Simulation summary

According to PBE, GeBi2Te4 (R-3m, No. 166) (external pressure of 1.5 GPa) has a calculated E_gap of 0.41 eV. As measured, GeBi2Te4 (R-3m) at ambient pressure has a band gap of 0.2 eV (0 K).
According to HSEsol, BaSrTi2O6 (BST 50/50) (Fm-3m, No. 225) has a calculated E_gap of 3.26 eV. Experiment gives Ba0.5Sr0.5TiO3 (alloy, Pm-3m) an optical gap of 3.05 eV (film, spin-coated at 5500 rpm on Si, annealed at 850 C, Tauc plot from reflectance).
According to HSE06+D3(BJ), ordered WSe1.25S0.75 (Cm, No. 8) has a calculated E_gap of 1.33 eV.
At the SCAN level, Cu2CoSnS4 (Fmm2) (+1% biaxial strain in the (001) plane) shows a calculated E_gap of 0.16 eV.
According to HSE06@PBE, Ga4NPAs2 (Ama2) has a calculated E_gap of 1.17 eV.
At the PBE level, ordered Na2S0.5Se0.5 (Amm2, No. 38) shows a calculated E_gap of 1.38 eV.
At the HSEsol level, an ultrathin sheet of ordered ReS0.5Se1.5 shows a calculated E_gap of 0.00 eV.
According to PBEsol, Co3Cu3Sn2 (Amm2, No. 38) (under biaxial strain of -4.5% in the (001) plane) has a calculated E_gap of 0.00 eV.
According to HSE06@PBE, GeSn5N8 (Pm) (+3% shear strain between [001] and [010]) has a calculated E_gap of 1.17 eV.
At the PBE level, TiWRu2 (Pmma, No. 51) (cell parameters taken from TiTaRu2) shows a calculated E_gap of 0.00 eV.
According to LDA+SOC, cubic perovskite sodium metatantalate (external pressure of 8 GPa) has a calculated E_gap of 2.20 eV. Experimentally, NaTaO3 (phase not stated) at ambient pressure has a band gap of 4.0 eV (powder, NiO-loaded photocatalyst).
At the PBE level, Na9Sn4 (Cmcm, No. 63) (under +1.5% shear between [010] and [001]) shows a calculated E_gap of 0.00 eV.
According to PBE, In2GaP3 (Imm2, No. 44) (+1.5% axial strain in the [100] direction) has a calculated E_gap of 1.03 eV.
At the GLLB-SC level, MgZn7O8 (Pm) (-1.5% uniaxial strain along [001], other dimensions held) shows a calculated E_gap of 2.68 eV.
At the LDA level, ordered Sn0.75Ge0.25Se (Cm, No. 8) shows a calculated E_gap of 0.00 eV.
According to PBE+D3(BJ), AgAuS (Cmcm, No. 63) has a calculated E_gap of 0.47 eV.